HfCoRhZn in F-43m | DFT-r2SCAN | hafnium 5d density of states at the Fermi energy per eV per hafnium atom: 0.32 | cobalt 3d density of states at the Fermi energy per eV per cobalt atom: 0.24 | rhodium 4d density of states at the Fermi energy per eV per rhodium atom: 0.18 | zinc 3d density of states at the Fermi energy per eV per zinc atom: 0.008
intermetallic Mg5Au3Sn in No. 193 | DFT-r2SCAN | gold 5d density of states at the Fermi energy per eV per gold atom: 0.037 | tin 5s density of states at the Fermi energy per eV per tin atom: 0.075 | tin 5p density of states at the Fermi energy per eV per tin atom: 0.31
Ni3Pt7 in P-1 | DFT-r2SCAN | nickel 3d density of states at the Fermi energy per eV per nickel atom: 1.00 | platinum 5d density of states at the Fermi energy per eV per platinum atom: 0.85
Sc4Ir7Ge6 (scandium iridium germanide) in No. 229 | DFT-r2SCAN | scandium 3d density of states at the Fermi energy per eV per scandium atom: 0.44 | iridium 5d density of states at the Fermi energy per eV per iridium atom: 0.48 | germanium 4s density of states at the Fermi energy per eV per germanium atom: 0.009 | germanium 4p density of states at the Fermi energy per eV per germanium atom: 0.12
Y4AlSe2S in P2/m | DFT-r2SCAN | yttrium 4d density of states at the Fermi energy per eV per yttrium atom: 0.54 | aluminum 3p density of states at the Fermi energy per eV per aluminum atom: 0.31 | selenium 4p density of states at the Fermi energy per eV per selenium atom: 0.072 | sulfur 3p density of states at the Fermi energy per eV per sulfur atom: 0.050
intermetallic Ba2PtZn in No. 38 | DFT-r2SCAN | barium 5d density of states at the Fermi energy per eV per barium atom: 0.85 | platinum 5d density of states at the Fermi energy per eV per platinum atom: 0.12 | zinc 3d density of states at the Fermi energy per eV per zinc atom: 0.008
AgMgNiCl6 (silver magnesium nickel chloride) in No. 15 | r²SCAN+U | silver 4d density of states at the Fermi energy per eV per silver atom: 0.15 | nickel 3d density of states at the Fermi energy per eV per nickel atom: 0.040 | chlorine 3p density of states at the Fermi energy per eV per chlorine atom: 0.085
intermetallic YAuGa in No. 44 | DFT-r2SCAN | yttrium 4d density of states at the Fermi energy per eV per yttrium atom: 0.53 | gold 5d density of states at the Fermi energy per eV per gold atom: 0.045 | gallium 4s density of states at the Fermi energy per eV per gallium atom: 0.015 | gallium 4p density of states at the Fermi energy per eV per gallium atom: 0.16
Ag3STe in No. 2 | DFT-r2SCAN | silver 4d density of states at the Fermi energy per eV per silver atom: 0.088 | tellurium 5s density of states at the Fermi energy per eV per tellurium atom: 0.008 | tellurium 5p density of states at the Fermi energy per eV per tellurium atom: 0.59 | sulfur 3p density of states at the Fermi energy per eV per sulfur atom: 0.31
intermetallic Mg8Pt2Ag in No. 44 | DFT-r2SCAN | platinum 5d density of states at the Fermi energy per eV per platinum atom: 0.15 | silver 4d density of states at the Fermi energy per eV per silver atom: 0.024
TiW3N4 (titanium tungsten nitride) in No. 221 | DFT-r2SCAN | titanium 3d density of states at the Fermi energy per eV per titanium atom: 0.63 | tungsten 5d density of states at the Fermi energy per eV per tungsten atom: 1.05 | nitrogen 2p density of states at the Fermi energy per eV per nitrogen atom: 0.17
intermetallic Ir2FeAl in No. 123 | DFT-r2SCAN | iridium 5d density of states at the Fermi energy per eV per iridium atom: 0.45 | iron 3d density of states at the Fermi energy per eV per iron atom: 0.46 | aluminum 3p density of states at the Fermi energy per eV per aluminum atom: 0.023